{"compound": "Ga2Al2NP3", "space_group": "Pm", "method": "PBE", "remark": "without LO-TO splitting", "highest zone-center phonon frequency [cm⁻¹]": 557}